Relaxed structures from a DFT study of a Ga vacancy near the interface of SiO2 on the polar faces of GaN

They can include metastable forms and reference structures, such as a clean host or a free molecule. Learned potentials proposed many of the starting structures, and made any amorphous part.

A periodic cell (Ga78H6N75O73Si33, charge +1), relaxed in r2SCAN:
265
Lattice="11.4786 0 0 -0.4415 11.4701 0 0.483 -0.349 25.1699" pbc="T T T"
N 8.492 7.209 0.466
N 9.426 4.138 0.667
N 6.281 4.865 0.742
N 0.164 6.446 0.72
N 5.492 8.009 0.659
N 1.097 3.401 0.835
N 3.24 5.832 0.776
N 10.824 9.528 0.835
N 2.006 0.243 0.85
N 10.427 1.149 0.869
N 7.202 1.826 0.923
N 7.782 10.384 0.864
N 4.144 2.676 0.962
Ga 8.067 5.424 1.233
Ga 10.301 7.715 1.242
Ga 7.204 8.546 1.311
Ga 9.05 2.379 1.399
Ga 2.823 4.04 1.442
Ga 11.185 4.696 1.355
Ga 5.059 6.283 1.359
Ga 1.873 7.262 1.395
Ga 1.287 9.758 1.415
N 4.541 10.835 1.392
Ga 3.662 0.905 1.51
Ga 0.694 1.59 1.465
Ga 5.929 3.172 1.529
Ga 9.585 10.848 1.495
Ga 6.859 0.04 1.585
N 3.803 10.06 2.072
N 8.129 5.508 3.234
N 10.323 7.778 3.249
N 11.218 4.72 3.314
N 5.054 6.308 3.315
N 7.283 8.572 3.274
N 4.173 9.458 3.275
N 0.676 1.671 3.397
N 9.037 2.442 3.36
N 5.939 3.216 3.445
N 2.841 4.009 3.372
N 1.957 7.039 3.376
N 1.094 10.075 3.384
N 9.502 10.851 3.421
N 6.868 0.166 3.497
N 3.737 0.958 3.453
Ga 0.173 6.516 3.943
Ga 8.585 7.268 3.938
Ga 5.547 8.069 3.927
Ga 1.962 0.375 4.043
Ga 10.374 1.179 4.027
Ga 1.071 3.474 3.997
Ga 9.445 4.248 3.954
Ga 6.387 5.033 3.979
Ga 3.29 5.794 3.983
Ga 2.379 8.81 4.023
Ga 10.815 9.54 3.983
Ga 7.749 10.323 4.042
Ga 7.297 1.971 4.063
Ga 4.152 2.75 4.059
Ga 4.665 11.249 4.149
N 1.061 3.479 5.936
N 9.433 4.259 5.913
N 6.371 5.034 5.931
N 3.303 5.788 5.926
N 0.18 6.538 5.911
N 8.562 7.294 5.907
N 5.489 8.093 5.891
N 10.808 9.572 5.94
N 1.953 0.406 5.985
N 10.355 1.185 5.979
N 7.25 1.957 5.99
N 4.15 2.733 5.996
N 2.43 8.851 5.959
N 7.715 10.342 5.981
N 4.617 11.133 6.039
Ga 11.204 4.75 6.549
Ga 1.965 7.051 6.54
Ga 6.855 0.166 6.634
Ga 3.699 0.943 6.618
Ga 0.649 1.7 6.611
Ga 9.021 2.477 6.581
Ga 5.932 3.258 6.597
Ga 2.811 4.028 6.579
Ga 8.121 5.527 6.611
Ga 5.054 6.303 6.59
Ga 10.324 7.806 6.569
Ga 7.256 8.564 6.607
Ga 4.183 9.329 6.635
Ga 1.074 10.096 6.623
Ga 9.493 10.845 6.598
N 3.7 0.935 8.548
N 8.992 2.469 8.511
N 5.911 3.257 8.537
N 2.781 4.048 8.508
N 11.188 4.745 8.492
N 1.98 7.071 8.466
N 10.312 7.819 8.516
N 9.494 10.844 8.543
N 6.834 0.164 8.57
N 0.66 1.7 8.575
N 8.095 5.524 8.58
N 5.054 6.306 8.55
N 7.253 8.576 8.566
N 4.189 9.335 8.588
N 1.073 10.109 8.592
Ga 0.208 6.549 9.037
Ga 10.325 1.192 9.095
Ga 4.108 2.766 9.084
Ga 1.971 0.41 9.247
Ga 7.226 1.973 9.178
Ga 1.041 3.518 9.183
Ga 9.431 4.237 9.177
Ga 3.278 5.808 9.197
Ga 8.568 7.302 9.232
Ga 2.395 8.816 9.188
Ga 10.796 9.561 9.244
Ga 7.733 10.357 9.218
Ga 4.606 11.158 9.154
Ga 6.32 5.018 9.27
Ga 5.519 8.05 9.256
N 0.265 6.554 10.905
N 10.314 1.202 10.996
N 4.03 2.799 10.956
N 7.175 1.974 11.12
N 9.406 4.212 11.122
N 3.283 5.811 11.113
N 2.427 8.833 11.137
N 4.575 11.188 11.108
N 0.975 3.516 11.195
N 8.554 7.289 11.206
N 10.824 9.502 11.242
N 7.779 10.385 11.157
N 1.982 0.432 11.325
N 6.253 4.992 11.283
N 5.527 8.078 11.27
Ga 4.184 9.388 11.533
Ga 0.558 1.683 11.57
Ga 11.146 4.886 11.648
Ga 6.837 0.177 11.745
Ga 5.767 3.151 11.731
Ga 10.39 7.629 11.707
Ga 3.806 1.083 11.756
Ga 8.968 2.422 11.752
Ga 2.789 4.055 11.805
Ga 8.057 5.473 11.795
Ga 1.944 7.029 11.819
Ga 9.566 10.896 11.77
Ga 7.311 8.634 11.929
Ga 1.103 10.048 11.931
Ga 4.946 6.305 12.01
O 10.648 6.063 13.108
O 4.896 2.049 13.182
H 2.787 3.985 13.327
H 1.736 6.884 13.32
O 10.736 0.035 13.369
O 6.073 11.14 13.424
O 8.832 1.876 13.473
O 8.18 5.326 13.585
O 7.42 8.89 13.736
O 1.319 9.635 13.667
O 4.715 6.417 13.832
Si 9.677 0.807 14.349
Si 9.605 5.57 14.275
Si 6.949 10.268 14.46
Si 4.929 2.426 14.78
O 3.41 10.643 14.842
O 6.001 3.655 14.864
O 10.114 4.196 14.936
Si 2.264 9.473 14.942
O 3.043 8.058 15.037
O 8.246 11.134 14.959
Si 3.841 6.655 15.175
O 3.467 2.86 15.314
O 2.761 5.43 15.378
O 9.599 6.775 15.356
O 10.485 1.618 15.503
O 5.438 1.166 15.634
O 0.929 3.418 15.677
O 5.893 10.113 15.703
Si 10.832 3.143 15.928
Si 2.437 3.945 15.941
Si 4.601 11.079 15.865
O 7.288 5.822 16.052
Si 6.704 4.297 16.178
O 1.413 9.662 16.293
Si 8.438 6.917 16.458
O 4.693 6.747 16.594
O 8.069 8.493 16.634
O 7.829 3.266 16.708
O 10.322 9.951 16.749
O 5.537 4.39 17.31
Si 0.286 9.578 17.412
Si 8.871 9.671 17.416
O 3.996 10.983 17.357
O 10.285 3.336 17.466
O 2.563 3.963 17.538
O 7.917 10.95 17.658
Si 5.144 5.861 17.893
O 8.984 6.47 17.914
Si 8.759 3.173 18.041
O 0.196 8.06 18.024
O 0.678 10.675 18.564
O 8.536 1.78 18.83
O 6.463 6.352 18.751
Si 4.707 -0.014 18.867
Si 7.851 0.327 18.941
Si 2.576 4.796 18.904
O 3.915 5.721 18.937
O 9.272 9.241 18.944
O 6.261 0.388 19.008
O 1.261 5.746 19.042
O 8.273 4.314 19.095
Si 8.01 5.916 19.084
O 3.85 1.298 19.273
Si 0.755 7.259 19.318
O 2.078 8.099 19.72
O 3.866 10.151 19.759
O 2.633 3.656 20.045
Si 1.006 -0.221 20.081
O 1.486 1.307 20.301
Si 2.916 2.097 20.338
Si 9.253 10.092 20.319
O 7.899 11.011 20.321
O 8.482 6.553 20.486
O 11.102 7.202 20.509
Si 2.718 9.325 20.522
O 10.5 11.094 20.537
O 1.535 10.326 21.009
Si 9.663 7.354 21.242
O 9.261 8.924 21.419
O 5.558 0.32 21.816
O 3.681 2.121 21.775
O 3.371 8.653 21.837
Si 4.824 1.471 22.705
Ga 6.073 10.613 22.673
O 9.639 6.811 22.797
O 1.386 7.492 23.323
Si 2.751 8.297 23.263
O 5.592 9.04 23.309
O 5.889 2.4 23.482
O 11.065 4.639 23.489
O 5.057 4.914 23.533
O 1.378 0.504 23.606
O 10.102 2.175 23.579
O 8.399 4.249 23.584
O 2.394 4.957 23.618
O 6.952 6.663 23.555
O 7.817 -0.257 23.716
O 8.225 8.69 23.838
O 9.945 10.602 23.818
O 4.023 0.638 23.9
Si 8.513 7.104 23.92
O 4.018 7.226 23.901
Si 9.873 3.707 24.008
Ga 6.615 4.078 23.96
Ga 0.821 5.851 23.954
Ga 11.11 0.773 24.074
Si 5.764 7.695 24.145
O 2.547 9.699 24.067
Si 3.758 5.495 24.192
Si 2.659 -0.168 24.271
Si 8.486 10.195 24.287
H 1.622 3.065 24.981
H 11.292 9.296 24.988
H 7.632 1.413 25.07
H 4.721 2.295 25.113

A periodic cell (Ga78H6N75O73Si33, charge +1), relaxed in r2SCAN:
265
Lattice="11.4786 0 0 -0.4415 11.4701 0 0.483 -0.349 25.1699" pbc="T T T"
N 2.03 8.769 0.282
N 8.457 7.211 0.516
N 4.664 11.366 0.51
N 9.365 4.194 0.705
N 3.219 5.734 0.726
N 0.094 6.483 0.699
N 5.514 7.926 0.711
N 1.886 0.453 0.824
N 6.236 4.878 0.757
N 10.693 9.577 0.84
N 7.724 10.371 0.845
N 10.312 1.203 0.912
N 7.201 1.945 0.909
N 1.003 3.473 0.852
N 4.095 2.724 0.972
Ga 1.886 7.082 1.232
Ga 8.002 5.448 1.274
Ga 10.246 7.745 1.256
Ga 1.052 10.084 1.305
Ga 6.762 0.112 1.411
Ga 3.7 0.866 1.361
Ga 8.984 2.445 1.448
Ga 2.751 4.005 1.44
Ga 11.115 4.745 1.356
Ga 4.988 6.225 1.396
Ga 7.183 8.572 1.352
Ga 0.568 1.702 1.495
Ga 5.865 3.184 1.532
Ga 9.452 10.91 1.506
N 1.9 7.051 3.231
N 10.259 7.779 3.249
N 3.682 0.892 3.339
N 11.149 4.727 3.318
N 8.059 5.5 3.267
N 4.992 6.25 3.34
N 7.212 8.544 3.306
N 1.032 10.07 3.272
N 6.765 0.13 3.361
N 0.591 1.676 3.42
N 8.959 2.444 3.399
N 5.869 3.189 3.446
N 2.766 3.982 3.375
N 9.423 10.853 3.428
N 4.128 9.319 3.54
Ga 3.216 5.778 3.949
Ga 0.126 6.525 3.899
Ga 8.521 7.262 3.948
Ga 2.345 8.81 3.926
Ga 10.749 9.543 3.946
Ga 1.917 0.374 3.971
Ga 10.296 1.176 4.034
Ga 7.2 1.91 4.022
Ga 4.083 2.685 4.008
Ga 1 3.475 3.998
Ga 9.379 4.248 3.969
Ga 6.32 4.992 3.993
Ga 5.452 8.03 3.951
Ga 7.645 10.319 3.994
Ga 4.562 11.108 3.992
N 1.901 0.38 5.927
N 1.001 3.461 5.934
N 9.378 4.246 5.922
N 6.312 4.996 5.942
N 3.232 5.763 5.904
N 0.134 6.519 5.88
N 8.517 7.275 5.914
N 5.447 8.036 5.946
N 2.348 8.822 5.921
N 10.754 9.558 5.904
N 7.643 10.324 5.947
N 10.293 1.165 5.98
N 7.184 1.917 5.957
N 4.081 2.695 5.961
N 4.558 11.108 5.971
Ga 8.948 2.454 6.549
Ga 11.153 4.73 6.536
Ga 1.907 7.029 6.51
Ga 10.281 7.791 6.542
Ga 6.773 0.135 6.594
Ga 3.65 0.901 6.575
Ga 0.599 1.672 6.575
Ga 5.865 3.212 6.567
Ga 2.753 3.992 6.559
Ga 8.061 5.508 6.604
Ga 4.99 6.258 6.587
Ga 7.209 8.546 6.594
Ga 4.122 9.311 6.572
Ga 1.016 10.085 6.587
Ga 9.424 10.821 6.558
N 1.934 7.046 8.448
N 6.775 0.136 8.547
N 3.647 0.901 8.524
N 0.614 1.667 8.534
N 8.929 2.451 8.476
N 5.851 3.224 8.514
N 2.724 4.009 8.507
N 11.149 4.713 8.485
N 10.271 7.796 8.5
N 9.444 10.808 8.508
N 8.04 5.506 8.568
N 4.993 6.267 8.555
N 7.208 8.555 8.556
N 4.134 9.314 8.556
N 1.023 10.091 8.566
Ga 10.275 1.171 9.031
Ga 0.159 6.518 9.006
Ga 7.174 1.947 9.148
Ga 4.059 2.726 9.073
Ga 9.38 4.216 9.142
Ga 4.554 11.13 9.14
Ga 1.912 0.398 9.247
Ga 0.981 3.455 9.197
Ga 3.22 5.768 9.177
Ga 8.521 7.28 9.213
Ga 5.468 8.028 9.22
Ga 2.345 8.801 9.15
Ga 10.752 9.541 9.222
Ga 7.686 10.339 9.188
Ga 6.275 4.977 9.252
N 10.239 1.184 10.907
N 0.235 6.524 10.877
N 3.992 2.76 10.956
N 7.131 1.956 11.094
N 9.367 4.204 11.079
N 3.232 5.771 11.114
N 2.383 8.805 11.102
N 7.748 10.365 11.134
N 4.542 11.152 11.119
N 0.908 3.431 11.229
N 8.518 7.268 11.188
N 5.492 8.05 11.238
N 1.935 0.41 11.3
N 6.223 4.953 11.26
N 10.795 9.486 11.258
Ga 4.142 9.345 11.505
Ga 11.11 4.842 11.623
Ga 6.807 0.16 11.719
Ga 0.434 1.567 11.731
Ga 8.927 2.414 11.683
Ga 5.728 3.117 11.742
Ga 10.354 7.599 11.69
Ga 9.542 10.908 11.699
Ga 3.757 1.046 11.76
Ga 2.727 3.994 11.786
Ga 8.024 5.448 11.776
Ga 1.902 7.011 11.769
Ga 7.279 8.615 11.904
Ga 1.095 10.04 11.927
Ga 4.932 6.269 11.97
O 10.645 6.051 13.067
O 10.967 0.331 13.2
O 4.885 2.029 13.205
H 2.768 3.971 13.317
H 1.691 6.943 13.29
O 8.929 1.977 13.441
O 6.636 -0.183 13.452
O 8.189 5.306 13.562
O 7.401 8.92 13.697
O 1.451 9.757 13.668
O 4.809 6.362 13.788
Si 9.819 0.92 14.269
Si 9.607 5.579 14.252
Si 7.069 10.341 14.416
O 8.498 11.105 14.746
Si 4.958 2.416 14.811
O 6.055 3.63 14.862
O 3.151 8.064 14.873
Si 2.379 9.487 14.944
O 3.544 10.63 14.949
O 10.142 4.24 14.951
Si 3.925 6.661 15.11
O 3.5 2.906 15.306
O 2.801 5.474 15.281
O 9.624 6.826 15.281
O 10.568 1.672 15.484
O 5.424 1.19 15.742
O 0.974 3.486 15.668
O 6.095 10.229 15.72
Si 10.885 3.2 15.939
Si 2.482 4.013 15.912
O 7.359 5.842 16.019
Si 4.729 11.07 15.978
Si 6.771 4.313 16.156
O 1.531 9.548 16.301
Si 8.507 6.944 16.436
O 4.761 6.776 16.528
O 8.17 8.522 16.644
O 7.899 3.296 16.695
O 10.481 9.871 16.826
O 5.608 4.437 17.286
O 10.343 3.361 17.473
O 2.625 4.116 17.492
Si 0.467 9.584 17.491
Si 9.006 9.651 17.474
O 4.21 10.793 17.482
O 8.095 10.976 17.665
Si 5.253 5.927 17.849
O 9.101 6.47 17.863
Si 8.809 3.204 18.045
O 0.478 8.153 18.274
O 0.88 10.789 18.511
O 6.584 6.427 18.674
O 8.564 1.818 18.819
Si 2.727 4.865 18.903
O 4.043 5.817 18.909
Si 4.862 -0.185 19.012
Si 7.995 0.316 18.979
O 9.365 9.196 18.994
O 6.403 0.277 19.125
O 8.338 4.361 19.087
Si 8.117 5.97 19.056
O 1.428 5.79 19.173
O 3.967 1.146 19.27
Si 0.955 7.288 19.562
O 2.879 3.652 19.938
Si 1.169 -0.14 20.039
O 4.023 10.036 19.996
O 2.242 8.041 20.186
O 1.618 1.4 20.267
Si 3.099 2.095 20.268
Si 9.412 10.1 20.348
O 8.126 11.072 20.325
O 8.573 6.624 20.451
O 10.675 11.099 20.478
O 11.207 7.126 20.631
Si 2.845 9.362 20.897
O 1.669 10.463 21.02
Si 9.749 7.361 21.288
O 9.46 8.948 21.468
O 3.934 2.201 21.649
O 5.373 0.069 22.298
O 3.181 8.896 22.43
Si 4.811 1.488 22.78
O 9.635 6.742 22.813
O 0.976 7.662 23.39
O 5.719 8.989 23.446
O 4.905 4.499 23.489
O 11.052 4.568 23.538
O 9.739 2.223 23.633
O 6.009 2.268 23.572
O 8.349 4.432 23.641
O 2.312 5.096 23.566
O 6.944 6.588 23.655
Si 2.16 8.711 23.693
O 7.819 -0.234 23.782
O 1.109 1.24 23.752
O 4.266 6.937 23.842
O 8.33 8.64 23.835
O 1.565 10.233 23.792
Ga 5.618 10.734 23.75
O 9.932 10.654 23.834
O 3.683 1.025 23.917
Ga 0.718 5.91 23.897
Si 8.507 7.051 23.934
Si 9.77 3.766 24.046
Ga 6.586 4.037 23.963
Ga 10.847 0.905 24.098
Si 3.766 5.411 24.096
Si 2.291 0.286 24.228
Si 5.711 7.6 24.152
Si 8.461 10.171 24.237
H 1.496 3.064 24.998
H 11.125 9.353 24.992
H 7.651 1.549 25.053
H 4.666 2.379 25.125

A periodic cell (Ga78H6N75O73Si33, charge -1, net moment 2 μB), relaxed in r2SCAN:
265
Lattice="11.4786 0 0 -0.4415 11.4701 0 0.483 -0.349 25.1699" pbc="T T T"
N 2.017 8.756 0.284
N 8.477 7.207 0.504
N 4.672 11.389 0.478
N 9.381 4.192 0.709
N 3.231 5.738 0.733
N 0.117 6.49 0.719
N 5.48 7.972 0.706
N 1.898 0.452 0.826
N 6.243 4.88 0.759
N 10.71 9.576 0.844
N 7.727 10.365 0.84
N 10.319 1.198 0.926
N 7.211 1.932 0.914
N 1.018 3.475 0.863
N 4.107 2.72 0.983
Ga 8.005 5.454 1.265
Ga 1.901 7.045 1.282
Ga 10.241 7.741 1.257
Ga 7.143 8.559 1.34
Ga 1.041 10.098 1.339
Ga 6.786 0.11 1.421
Ga 3.703 0.88 1.394
Ga 2.776 4.011 1.45
Ga 11.123 4.747 1.368
Ga 5.013 6.271 1.383
Ga 0.574 1.706 1.506
Ga 8.984 2.447 1.455
Ga 5.883 3.193 1.532
Ga 9.45 10.896 1.511
N 11.152 4.731 3.328
N 8.064 5.503 3.265
N 4.995 6.261 3.336
N 1.901 7.058 3.256
N 10.257 7.78 3.253
N 7.207 8.547 3.301
N 1.027 10.075 3.288
N 6.762 0.133 3.367
N 3.683 0.9 3.353
N 0.594 1.68 3.428
N 8.96 2.448 3.406
N 2.772 3.989 3.384
N 4.109 9.342 3.441
N 9.421 10.853 3.434
N 5.874 3.196 3.451
Ga 0.13 6.535 3.907
Ga 8.507 7.272 3.941
Ga 5.401 8.082 3.918
Ga 2.393 8.834 3.937
Ga 1.922 0.375 3.981
Ga 10.296 1.176 4.032
Ga 7.195 1.907 4.021
Ga 4.09 2.689 4.012
Ga 1.007 3.482 4.002
Ga 9.378 4.254 3.969
Ga 6.316 5.01 3.985
Ga 3.229 5.79 3.953
Ga 10.75 9.543 3.951
Ga 7.635 10.314 3.988
Ga 4.548 11.063 3.989
N 1.899 0.384 5.938
N 1.001 3.465 5.939
N 9.377 4.249 5.927
N 6.312 5 5.942
N 3.232 5.769 5.909
N 0.131 6.522 5.888
N 8.515 7.278 5.915
N 5.448 8.039 5.94
N 2.331 8.827 5.936
N 10.749 9.561 5.912
N 7.64 10.328 5.95
N 10.293 1.167 5.984
N 7.184 1.921 5.963
N 4.08 2.701 5.968
N 4.558 11.122 5.981
Ga 8.946 2.457 6.545
Ga 11.153 4.736 6.535
Ga 1.91 7.042 6.517
Ga 10.277 7.792 6.541
Ga 4.119 9.313 6.542
Ga 6.763 0.135 6.589
Ga 3.657 0.901 6.573
Ga 0.6 1.675 6.573
Ga 5.864 3.219 6.562
Ga 2.756 4.004 6.559
Ga 8.058 5.513 6.597
Ga 4.993 6.276 6.58
Ga 7.193 8.545 6.583
Ga 1.017 10.08 6.588
Ga 9.418 10.821 6.553
N 3.643 0.904 8.531
N 0.609 1.669 8.537
N 8.928 2.452 8.479
N 5.85 3.225 8.518
N 2.722 4.01 8.508
N 11.145 4.714 8.487
N 1.932 7.038 8.452
N 10.269 7.796 8.504
N 9.44 10.811 8.511
N 6.776 0.138 8.552
N 8.038 5.506 8.571
N 4.993 6.265 8.555
N 7.209 8.556 8.559
N 4.132 9.312 8.556
N 1.017 10.093 8.573
Ga 10.272 1.171 9.026
Ga 0.164 6.519 9.011
Ga 7.17 1.947 9.142
Ga 4.053 2.729 9.071
Ga 9.378 4.218 9.138
Ga 2.343 8.793 9.139
Ga 4.55 11.126 9.121
Ga 1.909 0.395 9.234
Ga 0.982 3.461 9.188
Ga 6.268 4.982 9.246
Ga 3.219 5.77 9.188
Ga 8.518 7.281 9.207
Ga 5.463 8.026 9.202
Ga 10.75 9.541 9.213
Ga 7.681 10.338 9.181
N 10.237 1.182 10.91
N 0.225 6.519 10.881
N 3.989 2.76 10.958
N 7.13 1.954 11.095
N 9.36 4.201 11.082
N 3.228 5.763 11.115
N 2.375 8.795 11.098
N 7.745 10.364 11.135
N 4.537 11.149 11.115
N 0.905 3.431 11.219
N 8.514 7.265 11.194
N 5.489 8.046 11.239
N 1.93 0.405 11.302
N 6.218 4.954 11.267
N 10.792 9.484 11.258
Ga 4.132 9.338 11.474
Ga 11.108 4.839 11.613
Ga 6.799 0.156 11.706
Ga 3.75 1.043 11.738
Ga 0.441 1.577 11.702
Ga 8.924 2.412 11.68
Ga 5.723 3.118 11.728
Ga 10.352 7.597 11.675
Ga 9.54 10.903 11.694
Ga 2.722 3.999 11.802
Ga 8.02 5.444 11.775
Ga 1.897 6.999 11.794
Ga 7.272 8.614 11.894
Ga 1.097 10.028 11.915
Ga 4.915 6.268 11.966
O 10.639 6.025 13.076
O 10.944 0.305 13.209
O 4.886 2.033 13.208
H 2.728 3.936 13.326
H 1.685 6.93 13.303
O 6.641 -0.166 13.45
O 8.934 1.987 13.447
O 8.18 5.294 13.568
O 7.402 8.931 13.693
O 1.449 9.749 13.664
O 4.789 6.375 13.797
Si 9.812 0.916 14.267
Si 9.601 5.571 14.251
Si 7.063 10.349 14.409
Si 4.955 2.415 14.806
O 8.479 11.118 14.775
O 6.05 3.632 14.874
O 3.15 8.074 14.938
Si 2.371 9.492 14.942
O 3.532 10.642 14.944
O 10.121 4.245 14.992
Si 3.919 6.665 15.127
O 3.5 2.896 15.322
O 2.806 5.475 15.327
O 9.609 6.827 15.277
O 10.571 1.669 15.484
O 5.429 1.193 15.742
O 0.969 3.491 15.683
O 6.081 10.223 15.71
Si 10.881 3.194 15.947
Si 2.485 4.005 15.922
O 7.351 5.836 16.029
Si 4.723 11.074 15.965
Si 6.768 4.306 16.165
O 1.511 9.585 16.295
Si 8.499 6.94 16.434
O 4.771 6.769 16.546
O 7.898 3.29 16.706
O 8.155 8.516 16.651
O 10.459 9.88 16.82
O 5.613 4.425 17.303
O 10.344 3.339 17.488
O 2.633 4.072 17.507
Si 0.449 9.601 17.482
Si 8.987 9.655 17.47
O 4.204 10.802 17.472
O 8.07 10.974 17.667
Si 5.25 5.914 17.861
O 9.095 6.464 17.86
Si 8.808 3.197 18.054
O 0.465 8.167 18.259
O 0.853 10.81 18.502
O 6.581 6.417 18.688
O 8.556 1.812 18.83
Si 2.714 4.847 18.904
O 4.038 5.792 18.918
Si 4.844 -0.169 19
Si 7.977 0.312 18.985
O 9.354 9.203 18.989
O 6.385 0.289 19.125
O 8.343 4.359 19.093
O 1.413 5.786 19.127
Si 8.119 5.968 19.062
O 3.951 1.164 19.247
Si 0.951 7.284 19.535
Si 1.153 -0.148 20.042
O 2.834 3.649 19.959
O 3.996 10.05 19.974
O 2.261 8.017 20.132
O 1.633 1.375 20.305
Si 3.104 2.095 20.286
Si 9.402 10.101 20.347
O 8.103 11.057 20.325
O 8.585 6.631 20.445
O 10.648 11.123 20.46
O 11.213 7.125 20.613
Si 2.836 9.339 20.868
O 1.621 10.397 20.994
Si 9.761 7.357 21.297
O 9.484 8.949 21.458
O 3.977 2.207 21.632
O 5.353 0.063 22.295
O 3.189 8.859 22.383
Si 4.843 1.5 22.79
O 9.648 6.74 22.807
O 0.982 7.676 23.407
O 5.728 8.965 23.409
O 4.896 4.478 23.51
O 11.063 4.582 23.542
O 9.779 2.228 23.624
O 6.056 2.263 23.551
O 8.363 4.416 23.637
O 2.324 5.118 23.559
O 6.964 6.585 23.618
O 7.846 -0.247 23.738
O 1.118 1.22 23.75
Si 2.182 8.707 23.658
Ga 5.657 10.707 23.707
O 4.279 6.943 23.839
O 8.357 8.639 23.818
O 1.654 10.245 23.768
O 9.951 10.648 23.842
O 3.69 1.077 23.914
Ga 0.733 5.916 23.932
Si 8.512 7.045 23.939
Ga 6.59 4.045 23.984
Ga 10.856 0.899 24.125
Si 9.787 3.768 24.056
Si 3.78 5.422 24.107
Si 2.321 0.3 24.236
Si 5.737 7.596 24.179
Si 8.473 10.165 24.242
H 1.51 3.071 25.01
H 11.13 9.354 24.998
H 7.665 1.551 25.057
H 4.662 2.383 25.137
